Computed values

With GW (G0W0@r2SCAN), we obtain for Ca4O5Zn (space group I4) a calculated smallest valence-to-conduction band separation at the same k-point of 5.54 eV, a QP weight at the VBM of 0.77, a quasiparticle residue at the bottom of the conduction band of 0.83, a calculated band gap with SOC of 5.47 eV and a calculated minimum direct band gap with spin-orbit coupling of 5.54 eV. With r2SCAN+rVV10, we obtain for Br2Cl4Cs2Os (space group I4/mmm) a calculated smallest valence-to-conduction band separation at the same k-point of 0.45 eV and a calculated band gap with SOC of 0.39 eV. Calculations on CdF8LiW (space group I-4) with HSE06 yield a calculated smallest valence-to-conduction band separation at the same k-point of 3.47 eV. With HSE06, we obtain for Sr2LaNbO6 (space group C2/m) a calculated smallest valence-to-conduction band separation at the same k-point of 4.90 eV and a calculated band gap with SOC of 4.65 eV. Calculations on AgNaPo (space group P4/nmm) with r2SCAN+rVV10 yield a calculated smallest valence-to-conduction band separation at the same k-point of 0.07 eV and a calculated band gap with SOC of 0.00 eV. With HSE06, we obtain for Tl2PbTcBr8 (space group P2/m) a calculated smallest valence-to-conduction band separation at the same k-point of 1.84 eV. With HSE06, we obtain for C10H14CuIS2 (space group C2/m) a calculated smallest valence-to-conduction band separation at the same k-point of 3.29 eV, a calculated band gap with SOC of 3.17 eV and a calculated minimum direct band gap with spin-orbit coupling of 3.21 eV. Calculations on Al2AmCeO6 (space group Imm2) with HSE06 yield a calculated smallest valence-to-conduction band separation at the same k-point of 1.98 eV. With r2SCAN+U, we obtain for Zn2NiWO6 (space group P21/c) a calculated smallest valence-to-conduction band separation at the same k-point of 2.83 eV and a calculated band gap with SOC of 2.67 eV. Calculations on calcite-type GaBO3 (space group R-3c) with GW (G0W0@r2SCAN) yield a calculated smallest valence-to-conduction band separation at the same k-point of 7.27 eV, a QP weight at the VBM of 0.80, a quasiparticle residue at the bottom of the conduction band of 0.85, a calculated band gap with SOC of 7.27 eV and a calculated minimum direct band gap with spin-orbit coupling of 7.27 eV. With r2SCAN+rVV10, we obtain for ordered Na0.8Li0.2Br (space group C2/m) a calculated smallest valence-to-conduction band separation at the same k-point of 5.09 eV. Calculations on GaHTe (space group Cm) with HSE06 yield a calculated smallest valence-to-conduction band separation at the same k-point of 2.55 eV, a calculated band gap with SOC of 1.83 eV and a calculated minimum direct band gap with spin-orbit coupling of 2.38 eV. Calculations on I6InRh (space group C2) with HSE06 yield a calculated smallest valence-to-conduction band separation at the same k-point of 2.34 eV, a calculated band gap with SOC of 1.81 eV and a calculated minimum direct band gap with spin-orbit coupling of 2.01 eV. With r2SCAN+rVV10, we obtain for ScUSe4 (space group P2/m) a calculated smallest valence-to-conduction band separation at the same k-point of 0.96 eV and a calculated band gap with SOC of 0.78 eV. With HSE06, we obtain for AlMn2O4 (space group Pnma) a calculated smallest valence-to-conduction band separation at the same k-point of 1.87 eV. Calculations on Li2O5Te2 (space group Pccn) with HSE06 yield a calculated smallest valence-to-conduction band separation at the same k-point of 4.23 eV, a calculated band gap with SOC of 4.19 eV and a calculated minimum direct band gap with spin-orbit coupling of 4.21 eV. With HSE06, we obtain for BaGa2GeS6 (space group C2/c) a calculated smallest valence-to-conduction band separation at the same k-point of 3.17 eV and a calculated band gap with SOC of 3.17 eV. Experiment gives BaGa2GeS6 (trigonal, R3) a band gap of 3.26 eV. Calculations on CdO5Se2 (space group C2/c) with HSE06 yield a calculated smallest valence-to-conduction band separation at the same k-point of 4.70 eV and a calculated band gap with SOC of 4.55 eV. With HSE06, we obtain for As4Sr (space group P41212) a calculated smallest valence-to-conduction band separation at the same k-point of 1.66 eV and a calculated band gap with SOC of 1.52 eV. With HSE06, we obtain for CuS4ScTi (space group Imma) a calculated smallest valence-to-conduction band separation at the same k-point of 0.33 eV, a calculated band gap with SOC of 0.32 eV and a calculated minimum direct band gap with spin-orbit coupling of 0.32 eV. Calculations on HgGaSeCl (space group P3m1) with HSE06 yield a calculated smallest valence-to-conduction band separation at the same k-point of 2.43 eV, a calculated band gap with SOC of 1.61 eV and a calculated minimum direct band gap with spin-orbit coupling of 2.41 eV. With HSE06, we obtain for K3Y2SbTe6 (space group C2/m) a calculated smallest valence-to-conduction band separation at the same k-point of 2.57 eV, a calculated band gap with SOC of 2.31 eV and a calculated minimum direct band gap with spin-orbit coupling of 2.38 eV. Calculations on Cs3La3Se8Zr (space group R-3m) with HSE06 yield a calculated smallest valence-to-conduction band separation at the same k-point of 2.41 eV, a calculated band gap with SOC of 2.26 eV and a calculated minimum direct band gap with spin-orbit coupling of 2.26 eV. Calculations on CuFrS3Th (space group Cmcm) with HSE06 yield a calculated smallest valence-to-conduction band separation at the same k-point of 2.95 eV, a calculated band gap with SOC of 2.92 eV and a calculated minimum direct band gap with spin-orbit coupling of 2.95 eV. With HSE06, we obtain for InSe (space group I4/mmm) a calculated smallest valence-to-conduction band separation at the same k-point of 1.37 eV, a calculated band gap with SOC of 0.13 eV and a calculated minimum direct band gap with spin-orbit coupling of 1.32 eV. Experiment gives InSe (hexagonal layered) a smallest direct gap of 1.4 eV. Experiment gives InSe (phase not stated) a band gap of 1.3 eV (300 K). Calculations on RhS6V3 (space group P-1) with HSE06 yield a calculated smallest valence-to-conduction band separation at the same k-point of 1.10 eV. Calculations on BaF5Mo (space group C2/c) with HSE06 yield a calculated smallest valence-to-conduction band separation at the same k-point of 3.79 eV. Calculations on CeSc3(BO3)4 (space group R32) with HSE06 yield a calculated smallest valence-to-conduction band separation at the same k-point of 4.79 eV. Calculations on AtLuTe (space group Pmmn) with r2SCAN+rVV10 yield a calculated smallest valence-to-conduction band separation at the same k-point of 1.58 eV, a calculated band gap with SOC of 1.04 eV and a calculated minimum direct band gap with spin-orbit coupling of 1.05 eV. Calculations on CrLaMoO6 (space group P-31c) with HSE06 yield a calculated smallest valence-to-conduction band separation at the same k-point of 2.75 eV. Calculations on Ca6FNSi2 (space group Fm-3m) with HSE06 yield a calculated smallest valence-to-conduction band separation at the same k-point of 0.67 eV and a calculated band gap with SOC of 0.66 eV. Calculations on AgHgI (space group Pm) with HSE06 yield a calculated smallest valence-to-conduction band separation at the same k-point of 1.07 eV, a calculated band gap with SOC of 0.80 eV and a calculated minimum direct band gap with spin-orbit coupling of 0.89 eV.